Computed values

RPBE predicts that Sn diffusion along the coincident-site Cu(111)/TaN(0001) heterointerface (N-terminated, WC-type TaN) (matched at 4:3 surface cells, rotated by 30°, TaN strained by -0.6% and -0.6%) (remark: the same calculation in r2SCAN missed its lab check; an idealized interface) has a Sn_Cu–V_Cu pair migration barrier along [-101] of 0.79 eV and a Sn_Cu–V_Cu pair migration barrier along [1-21] of 0.79 eV.